DFT results

r²SCAN on HSE06 geometries predicts that the Ti-F pair (Ti_Si–Fᵢ) in 4H-carborundum (P6₃mc) (4H polytype, charge 0, spin 1/2, on the quasi-cubic site of Si, about Cs symmetry, nucleus: F with 1 C at 1.43 Å and 1 Ti at 1.87 Å, part of the defect, 1.87 Å from the atom with the most spin) (remark: this charge is never the stable one) has an atomic spin population (Voronoi partitioning) of 0.015 electrons.

DD-PBE0 on HSE06 geometries gives the Sc-H pair (Sc_Hf–Hᵢ) in o-hafnium(IV) oxide (Pca2₁) (charge -1, spin 1/2, about C1 symmetry, nucleus: Hf with 7 O at 2.05 to 2.22 Å, 4.68 Å from the atom with the most spin) (remark: this charge is never the stable one; the electron may be partly the host's own) an atomic spin population (Voronoi partitioning) of 0.015 electrons.